Simulation summary

ωB97M-V//ωB97X-D3(BJ) predicts that SeH⁻ formation through loss of neutral CF3 in DEA to gaseous SeH(CF3) (remark: not checked against measurements) has a thermochemical threshold energy at 0 K of 0.67 eV.
ωB97M-V//ωB97X-D3(BJ) gives the gas-phase ion-pair dissociation e⁻ + Si(SiCl3)Cl → Si(SiCl3)⁺ (rearranged) + Cl⁻ + e⁻ (remark: not checked against measurements) a thermochemical threshold energy at 0 K of 7.93 eV.
ωB97M-V//ωB97X-D3(BJ) gives the polar dissociation of an isolated SnClI3 molecule to SnI3⁺ and Cl⁻ by electron impact (remark: not checked against measurements) a thermochemical threshold energy at 0 K of 7.57 eV.
B2GP-PLYP-D3(BJ)//ωB97X-D3(BJ) gives the gas-phase electron-impact dissociative ionization MoO2Cl(NH2) + e⁻ → Cl⁺ + MoO2(NH2) + 2e⁻ (remark: not checked against measurements) a thermochemical threshold energy at 0 K of 17.31 eV.
r²SCAN-D4//ωB97X-D3(BJ) predicts that the gas-phase dissociative electron attachment e⁻ + SbH2(OEt) → SbH2 + OEt⁻ (remark: not checked against measurements) has a thermochemical threshold energy at 0 K of 1.00 eV.
B2GP-PLYP-D3(BJ)//ωB97X-D3(BJ) predicts that the polar dissociation of an isolated IrH(PF3)2 molecule to Ir(PF3)2⁺ and H⁻ by electron impact (remark: not checked against measurements) has a thermochemical threshold energy at 0 K of 10.18 eV.
B2GP-PLYP-D3(BJ)//ωB97X-D3(BJ) gives ZrFCl⁻ formation by electron attachment to gas-phase ZrFCl2 with loss of a neutral chlorine atom (remark: not checked against measurements; a ground state's spin is unsure) a thermochemical threshold energy at 0 K of 4.07 eV.
r²SCAN-D4//ωB97X-D3(BJ) predicts that the gas-phase dissociative ionization e⁻ + Ag(MeCp) → Ag + MeCp⁺ + 2 e⁻ (remark: not checked against measurements; a ground state's spin is unsure) has a thermochemical threshold energy at 0 K of 9.22 eV.
r²SCAN-D4//ωB97X-D3(BJ) gives the dissociative attachment process e + AsH(SiH3) → H⁻ + As(SiH3) in the gas phase (remark: not checked against measurements) a thermochemical threshold energy at 0 K of 2.24 eV.
ωB97M-V//ωB97X-D3(BJ) predicts that the gas-phase ion-pair formation e⁻ + PtI → Pt⁺ + I⁻ + e⁻ (remark: not checked against measurements) has a thermochemical threshold energy at 0 K of 8.25 eV.
r²SCAN-D4//ωB97X-D3(BJ) predicts that the gas-phase dissociative electron attachment e⁻ + TiFCl3 → TiCl3⁻ + F (remark: not checked against measurements) has a thermochemical threshold energy at 0 K of 3.93 eV.
B2GP-PLYP-D3(BJ)//ωB97X-D3(BJ) predicts that the ionizing electron–GeCl3(OH) collision producing GeCl3 + OH⁺ + 2e in the gas phase (remark: not checked against measurements) has a thermochemical threshold energy at 0 K of 17.08 eV.
B2GP-PLYP-D3(BJ)//ωB97X-D3(BJ) gives ion-pair dissociation of gaseous B(OH2) into B⁻ and H2O⁺ by electron impact (remark: not checked against measurements; the neutral has a lower form) a thermochemical threshold energy at 0 K of 12.43 eV.
B2GP-PLYP-D3(BJ)//ωB97X-D3(BJ) gives the gas-phase dissociative ionization e⁻ + TiMe4 → TiMe3⁺ + CH3 + 2 e⁻ (remark: not checked against measurements) a thermochemical threshold energy at 0 K of 9.59 eV.
ωB97M-V//ωB97X-D3(BJ) gives the polar dissociation of an isolated H2S molecule to SH⁺ and H⁻ by electron impact (remark: not checked against measurements) a thermochemical threshold energy at 0 K of 13.48 eV.
PBE0-D3(BJ)//ωB97X-D3(BJ) predicts that the gas-phase dissociative ionization e⁻ + SiHMe → SiMe⁺ + H + 2 e⁻ (remark: not checked against measurements) has a thermochemical threshold energy at 0 K of 10.15 eV.
ωB97M-V//ωB97X-D3(BJ) gives the gas-phase dissociative electron attachment e⁻ + Zn(NEtMe) → Zn + NEtMe⁻ (remark: not checked against measurements) a thermochemical threshold energy at 0 K of -0.22 eV.
B2GP-PLYP-D3(BJ)//ωB97X-D3(BJ) gives the polar dissociation of an isolated SO2(OH) molecule to SO(OH)⁺ and O⁻ by electron impact (remark: not checked against measurements) a thermochemical threshold energy at 0 K of 11.09 eV.
B2GP-PLYP-D3(BJ)//ωB97X-D3(BJ) predicts that the gas-phase dissociative electron attachment e⁻ + Hthd → (CH3)3CCCHC(O)C(CH3)3 + OH⁻ (parent molecule: 2,2,6,6-tetramethyl-3,5-heptanedione (enol)) (remark: not checked against measurements) has a thermochemical threshold energy at 0 K of 3.37 eV.
r²SCAN-D4//ωB97X-D3(BJ) gives the gas-phase dissociative ionization e⁻ + AlEt2 → AlEt + C2H5⁺ + 2 e⁻ (remark: not checked against measurements) a thermochemical threshold energy at 0 K of 10.04 eV.
ωB97M-V//ωB97X-D3(BJ) gives the gas-phase dissociative electron attachment e⁻ + MoOCl(NEt2) → MoCl(NEt2)⁻ + O (remark: not checked against measurements; a ground state's spin is unsure) a thermochemical threshold energy at 0 K of 5.38 eV.
ωB97M-V//ωB97X-D3(BJ) predicts that the gas-phase dissociative ionization e⁻ + Ni(MeCp)F → Ni(MeCp) + F⁺ + 2 e⁻ (remark: not checked against measurements) has a thermochemical threshold energy at 0 K of 22.61 eV.
ωB97M-V//ωB97X-D3(BJ) gives OH⁻ formation from P(OH)2 by gas-phase DEA with loss of neutral P(OH) (remark: not checked against measurements) a thermochemical threshold energy at 0 K of 2.43 eV.
B2GP-PLYP-D3(BJ)//ωB97X-D3(BJ) predicts that the gas-phase ion-pair formation e⁻ + Co(allyl)(CO)2 → Co(allyl)(CO)⁻ + CO⁺ + e⁻ (remark: not checked against measurements; the double hybrid and the other functionals disagree; spin-contaminated) has a thermochemical threshold energy at 0 K of 16.07 eV.
ωB97M-V//ωB97X-D3(BJ) gives the gas-phase dissociative electron attachment e⁻ + Sn(iPr) → Sn + iPr⁻ (remark: not checked against measurements; an atom's spin-orbit lowering may be too small) a thermochemical threshold energy at 0 K of 2.13 eV.
PBE0-D3(BJ)//ωB97X-D3(BJ) gives the polar dissociation of an isolated SiH2BrI molecule to SiHBrI⁺ and H⁻ by electron impact (remark: not checked against measurements) a thermochemical threshold energy at 0 K of 10.52 eV.
ωB97M-V//ωB97X-D3(BJ) gives the polar dissociation of an isolated AlHFCl molecule to AlHF⁺ and Cl⁻ by electron impact (remark: not checked against measurements) a thermochemical threshold energy at 0 K of 9.20 eV.
B2GP-PLYP-D3(BJ)//ωB97X-D3(BJ) gives the gas-phase dissociative electron attachment e⁻ + Ta(SiMe3)F4 → Ta(SiMe3)F3 + F⁻ (remark: not checked against measurements) a thermochemical threshold energy at 0 K of 2.79 eV.
B2GP-PLYP-D3(BJ)//ωB97X-D3(BJ) predicts that the gas-phase dissociative ionization e⁻ + GeH2(OH)2 → GeH(OH)2⁺ + H + 2 e⁻ (remark: not checked against measurements) has a thermochemical threshold energy at 0 K of 10.86 eV.
PBE0-D3(BJ)//ωB97X-D3(BJ) predicts that the gas-phase dissociative electron attachment e⁻ + Mo(allyl)(CO) → Mo(allyl)⁻ + CO (remark: not checked against measurements; a ground state's spin is unsure) has a thermochemical threshold energy at 0 K of 1.06 eV.
PBE0-D3(BJ)//ωB97X-D3(BJ) predicts that the gas-phase ion-pair formation e⁻ + AlCl3(thf) → AlCl2(thf)⁺ + Cl⁻ + e⁻ (thf: tetrahydrofuran) (remark: not checked against measurements) has a thermochemical threshold energy at 0 K of 7.44 eV.
r²SCAN-D4//ωB97X-D3(BJ) predicts that the gas-phase dissociative ionization e⁻ + CH2=C=O → CHCO⁺ + H + 2 e⁻ (parent molecule: ketene) has a thermochemical threshold energy at 0 K of 14.14 eV.